Computed values

Within DFT-r2SCAN, an O atom (bonded to 2 In and 3 Zn at 2.04 to 2.52 Å) in amorphous In-Zn oxide (In:Zn = 1:5) (defect-free, quenched sample 5) (remark: such values missed their lab check; a learned potential made the glass) is found to have a quadrupole coupling C_Q of ¹⁷O of -0.98 MHz and a field-gradient asymmetry η of 0.72.